Computed values

When GeTcO4 [C2/m] is calculated with DFT (r2SCAN), the formation enthalpy is -1.72 eV atom⁻¹.